Relaxed structures from a DFT study of the reaction Ga(C2H5)3(g) → Ga(C2H5)2* + C2H5* (dissociative adsorption; Ga(C2H5)2 goes to the In adatom and C2H5 to the In rest atom) at an adatom and the nearest rest atom (bare In and bare In) on clean InN(0001)-2×2 with In adatoms

They can include metastable forms and reference structures, such as a clean host or a free molecule. Learned potentials proposed many of the starting structures, and made any amorphous part.

A slab (B3C6F9GaH24In51N48), relaxed in r2SCAN+rVV10 with the first 45 atoms held:
142
Lattice="12.2549 0 0 -6.1275 10.6131 0 0 0 30" pbc="T T F"
F 3.507 1.156 6
F 9.5 2.459 6
F -0.753 3.46 6
F -2.62 4.693 6
F 3.373 5.997 6
F 5.375 6.998 6
F 3.507 8.231 6
F -2.754 9.535 6
F -0.753 10.536 6
B 4.085 0 6.457
B -2.042 3.538 6.457
B 4.085 7.075 6.457
H 10.213 0 6.987
H 1.021 1.769 6.987
H 7.149 1.769 6.987
H 4.085 3.538 6.987
H 1.021 5.307 6.987
H 7.149 5.307 6.987
H -2.043 7.075 6.987
H -5.106 8.844 6.987
H 1.021 8.844 6.987
N 4.085 0 7.997
N 10.213 0 7.997
N 1.021 1.769 7.997
N 7.149 1.769 7.997
N -2.042 3.538 7.997
N 4.085 3.538 7.997
N 1.021 5.307 7.997
N 7.149 5.307 7.997
N -2.043 7.075 7.997
N 4.085 7.075 7.997
N -5.106 8.844 7.997
N 1.021 8.844 7.997
In 2.042 0 8.685
In 8.17 0 8.685
In -1.021 1.769 8.685
In 5.106 1.769 8.685
In 2.042 3.538 8.685
In 8.17 3.538 8.685
In -1.021 5.307 8.685
In 5.106 5.307 8.685
In -4.085 7.075 8.685
In 2.042 7.075 8.685
In -1.021 8.844 8.685
In 5.106 8.844 8.685
N 5.113 1.776 10.835
N 11.236 1.762 10.846
N 2.034 3.531 10.832
N 8.158 3.549 10.848
N -1.023 5.317 10.841
N 5.127 5.307 10.842
N 2.032 7.086 10.847
N 8.17 7.068 10.841
N -1.006 8.834 10.849
N 5.113 8.853 10.843
N -4.095 10.611 10.841
N 2.037 10.606 10.834
In 4.087 0.001 11.516
In 7.151 1.771 11.543
In -2.044 3.541 11.528
In 4.09 3.544 11.522
In 1.016 5.312 11.537
In 4.087 7.075 11.523
In 4.081 10.611 11.548
In 1.018 1.757 11.565
In 7.15 5.307 11.598
In -2.04 7.078 11.558
In -5.105 8.842 11.553
In 1.023 8.846 11.593
N 4.089 0.008 13.669
N 1.016 1.742 13.732
N 7.149 1.773 13.686
N -2.043 3.544 13.692
N 4.083 3.552 13.655
N 1.014 5.311 13.682
N -2.035 7.078 13.715
N 4.088 7.072 13.682
N -5.102 8.837 13.705
N 4.072 10.606 13.697
N 7.15 5.309 13.783
N 1.028 8.852 13.777
In 8.179 0.047 14.438
In 5.098 1.791 14.399
In 11.203 1.762 14.385
In 2.054 3.547 14.351
In 8.184 3.502 14.421
In -1.014 5.304 14.423
In 5.063 5.3 14.42
In 2.064 7.042 14.404
In -4.062 7.104 14.433
In 5.103 8.839 14.412
In -1.051 8.865 14.408
In -4.054 10.58 14.409
N 5.094 1.823 16.487
N 2.047 3.526 16.483
N -0.983 5.308 16.549
N 5.111 8.838 16.513
N 8.165 0.074 16.623
N 11.202 1.749 16.566
N 8.188 3.498 16.613
N 5.063 5.28 16.605
N 2.061 7.036 16.587
N -4.035 7.102 16.626
N -1.044 8.89 16.595
N -4.038 10.568 16.596
In 1.027 1.747 16.954
In 7.143 5.307 16.959
In 1.045 8.852 16.952
In 4.117 0.076 17.428
In -2.026 3.51 17.362
In 1.082 5.256 17.41
In -1.985 7.111 17.409
In 4.092 7.059 17.437
In -5.1 8.848 17.435
In 4.076 10.609 17.414
In 7.069 1.803 17.523
In 4.055 3.493 17.453
H 0.347 2.288 19.23
In -1.085 5.27 19.381
In 5.087 8.845 19.374
H 1.856 1.342 19.465
Ga 2.354 3.907 19.647
In 5.158 1.403 19.677
C 1.272 2.2 19.83
H 1.386 6.662 20.894
H 3.664 5.613 21.008
H 5.681 4.261 21.106
C 2.773 5.025 21.239
H 0.253 1.001 21.349
C 0.84 1.922 21.27
H 7.129 3.314 21.431
C 5.278 2.209 21.709
H 0.227 2.738 21.661
C 1.637 5.942 21.678
C 6.101 3.489 21.757
H 1.709 1.819 21.925
H 0.726 5.379 21.911
H 3.043 4.336 22.046
H 4.257 2.364 22.064
H 5.721 1.419 22.321
H 1.895 6.513 22.576
H 6.14 3.906 22.769

A slab (B3C6F9GaH24In51N48), relaxed in r2SCAN+rVV10 with the first 45 atoms held:
142
Lattice="12.2549 0 0 -6.1275 10.6131 0 0 0 30" pbc="T T F"
F 3.507 1.156 6
F 9.5 2.459 6
F -0.753 3.46 6
F -2.62 4.693 6
F 3.373 5.997 6
F 5.375 6.998 6
F 3.507 8.231 6
F -2.754 9.535 6
F -0.753 10.536 6
B 4.085 0 6.457
B -2.042 3.538 6.457
B 4.085 7.075 6.457
H 10.213 0 6.987
H 1.021 1.769 6.987
H 7.149 1.769 6.987
H 4.085 3.538 6.987
H 1.021 5.307 6.987
H 7.149 5.307 6.987
H -2.043 7.075 6.987
H -5.106 8.844 6.987
H 1.021 8.844 6.987
N 4.085 0 7.997
N 10.213 0 7.997
N 1.021 1.769 7.997
N 7.149 1.769 7.997
N -2.042 3.538 7.997
N 4.085 3.538 7.997
N 1.021 5.307 7.997
N 7.149 5.307 7.997
N -2.043 7.075 7.997
N 4.085 7.075 7.997
N -5.106 8.844 7.997
N 1.021 8.844 7.997
In 2.042 0 8.685
In 8.17 0 8.685
In -1.021 1.769 8.685
In 5.106 1.769 8.685
In 2.042 3.538 8.685
In 8.17 3.538 8.685
In -1.021 5.307 8.685
In 5.106 5.307 8.685
In -4.085 7.075 8.685
In 2.042 7.075 8.685
In -1.021 8.844 8.685
In 5.106 8.844 8.685
N 5.115 1.776 10.835
N 11.236 1.762 10.847
N 2.033 3.532 10.832
N 8.158 3.549 10.849
N -1.023 5.316 10.84
N 5.128 5.307 10.842
N 2.033 7.086 10.847
N 8.169 7.068 10.841
N -1.005 8.833 10.848
N 5.112 8.854 10.843
N -4.096 10.611 10.84
N 2.037 10.608 10.835
In 4.086 0 11.512
In 7.151 1.772 11.547
In -2.044 3.541 11.53
In 4.089 3.544 11.521
In 1.016 5.312 11.536
In 4.088 7.075 11.523
In 1.018 1.757 11.566
In 7.152 5.307 11.599
In -2.04 7.077 11.557
In -5.105 8.842 11.552
In 1.024 8.847 11.591
In 4.081 10.611 11.55
N 4.088 0.006 13.662
N 1.016 1.743 13.732
N 7.148 1.774 13.692
N -2.042 3.544 13.696
N 4.082 3.552 13.653
N 1.013 5.311 13.682
N -2.035 7.077 13.713
N 4.089 7.073 13.681
N -5.101 8.838 13.704
N 4.073 10.607 13.701
N 7.153 5.309 13.787
N 1.03 8.854 13.774
In 2.053 3.548 14.35
In 8.18 0.046 14.436
In 5.09 1.787 14.397
In 11.205 1.763 14.392
In 8.187 3.503 14.426
In -1.013 5.305 14.425
In 5.062 5.299 14.417
In 2.064 7.043 14.4
In -4.061 7.107 14.43
In 5.105 8.839 14.412
In -1.052 8.866 14.406
In -4.052 10.581 14.413
N 5.081 1.821 16.483
N 2.049 3.528 16.483
N 5.112 8.842 16.513
N 8.166 0.073 16.627
N 11.204 1.75 16.573
N 8.194 3.503 16.623
N -0.981 5.306 16.552
N 5.065 5.283 16.599
N 2.063 7.038 16.582
N -4.034 7.106 16.626
N -1.044 8.891 16.586
N -4.029 10.572 16.597
In 1.04 8.851 16.949
In 1.034 1.745 16.952
In 7.143 5.314 16.953
In -2.018 3.507 17.4
In 1.084 5.256 17.402
In -1.981 7.115 17.39
In 4.091 7.061 17.429
In -5.096 8.861 17.429
In 4.081 10.61 17.423
In 4.12 0.069 17.49
In 7.059 1.808 17.463
In 4.055 3.496 17.454
H 0.528 2.215 19.234
In -1.072 5.298 19.38
In 5.095 8.821 19.373
In 5.308 1.484 19.677
Ga 2.379 3.995 19.669
H 2.018 1.414 19.786
C 1.36 2.273 19.964
H 1.821 6.97 20.579
H 3.892 5.57 20.968
C 2.895 5.179 21.186
C 0.732 2.179 21.352
H 0.173 1.247 21.487
H 0.037 3.005 21.531
C 1.925 6.324 21.456
H 3.126 0.05 21.6
H 0.925 5.957 21.71
C 4.62 1.628 21.755
H 3.916 2.462 21.789
H 1.498 2.221 22.131
H 2.985 4.543 22.073
C 3.98 0.328 22.223
H -1.444 10.106 22.19
H 2.256 6.953 22.29
H 5.482 1.905 22.365
H 3.62 0.407 23.255

A slab (B3C6F9GaH24In51N48), relaxed in r2SCAN+rVV10 with the first 45 atoms held:
142
Lattice="12.2549 0 0 -6.1275 10.6131 0 0 0 30" pbc="T T F"
F 3.507 1.156 6
F 9.5 2.459 6
F -0.753 3.46 6
F -2.62 4.693 6
F 3.373 5.997 6
F 5.375 6.998 6
F 3.507 8.231 6
F -2.754 9.535 6
F -0.753 10.536 6
B 4.085 0 6.457
B -2.042 3.538 6.457
B 4.085 7.075 6.457
H 10.213 0 6.987
H 1.021 1.769 6.987
H 7.149 1.769 6.987
H 4.085 3.538 6.987
H 1.021 5.307 6.987
H 7.149 5.307 6.987
H -2.043 7.075 6.987
H -5.106 8.844 6.987
H 1.021 8.844 6.987
N 4.085 0 7.997
N 10.213 0 7.997
N 1.021 1.769 7.997
N 7.149 1.769 7.997
N -2.042 3.538 7.997
N 4.085 3.538 7.997
N 1.021 5.307 7.997
N 7.149 5.307 7.997
N -2.043 7.075 7.997
N 4.085 7.075 7.997
N -5.106 8.844 7.997
N 1.021 8.844 7.997
In 2.042 0 8.685
In 8.17 0 8.685
In -1.021 1.769 8.685
In 5.106 1.769 8.685
In 2.042 3.538 8.685
In 8.17 3.538 8.685
In -1.021 5.307 8.685
In 5.106 5.307 8.685
In -4.085 7.075 8.685
In 2.042 7.075 8.685
In -1.021 8.844 8.685
In 5.106 8.844 8.685
N -1.018 1.763 10.847
N 5.115 1.777 10.835
N 2.034 3.532 10.832
N 8.159 3.549 10.848
N -1.022 5.315 10.84
N 5.128 5.307 10.843
N 2.033 7.085 10.847
N 8.17 7.067 10.841
N -1.005 8.832 10.848
N 5.111 8.854 10.843
N -4.097 10.612 10.84
N 2.038 10.607 10.834
In 4.086 0 11.509
In 7.153 1.772 11.545
In -2.044 3.542 11.531
In 4.088 3.545 11.523
In 1.016 5.312 11.538
In 4.088 7.075 11.524
In 10.209 -0.001 11.55
In 1.018 1.759 11.568
In 7.152 5.306 11.599
In -2.04 7.076 11.557
In -5.105 8.842 11.55
In 1.024 8.846 11.592
N 4.087 0.004 13.658
N 1.016 1.746 13.735
N 7.152 1.774 13.69
N -2.041 3.546 13.696
N 4.08 3.552 13.656
N 1.013 5.31 13.683
N -2.035 7.075 13.712
N 4.089 7.072 13.682
N -5.102 8.838 13.701
N 4.073 10.609 13.701
N 7.153 5.306 13.786
N 1.031 8.852 13.774
In 8.179 0.044 14.436
In 5.093 1.784 14.386
In 11.204 1.766 14.395
In 8.189 3.501 14.429
In 2.052 3.551 14.358
In -1.012 5.305 14.431
In 5.064 5.3 14.417
In 2.064 7.04 14.405
In -4.062 7.106 14.424
In 5.105 8.841 14.409
In -1.051 8.864 14.404
In -4.052 10.581 14.409
N 5.088 1.809 16.471
N 2.052 3.53 16.495
N 5.11 8.845 16.511
N 8.164 0.068 16.63
N 11.202 1.757 16.574
N 8.195 3.499 16.627
N -0.978 5.307 16.554
N 5.068 5.285 16.601
N 2.063 7.032 16.587
N -4.039 7.105 16.619
N -1.046 8.887 16.583
N -4.031 10.571 16.592
In 1.032 1.744 16.95
In 7.147 5.311 16.955
In 1.038 8.843 16.951
In 10.208 0.002 17.419
In -2.017 3.513 17.42
In 4.072 3.485 17.427
In 1.089 5.252 17.433
In -1.986 7.111 17.383
In 4.09 7.065 17.432
In -5.097 8.858 17.419
In 4.118 0.062 17.488
In 7.059 1.802 17.457
H 0.561 2.29 19.214
In -1.065 5.313 19.386
In 5.103 8.831 19.372
In 5.3 1.486 19.673
Ga 2.566 3.858 19.71
H 1.954 1.338 19.781
C 1.373 2.25 19.965
H 5.131 5.506 20.409
H 2.724 6.04 20.974
C 3.152 5.056 21.186
C 0.699 2.184 21.333
C 4.666 5.162 21.338
H 0.025 1.326 21.414
H -3.077 10.525 21.404
H 0.109 3.084 21.528
H 5.122 4.203 21.595
C 4.525 1.483 21.732
H 3.808 2.304 21.815
H -1.531 9.932 21.985
C 3.885 0.144 22.071
H 1.442 2.101 22.13
H 2.688 4.699 22.112
H 4.946 5.874 22.122
H 5.362 1.718 22.393
H 3.5 0.134 23.097
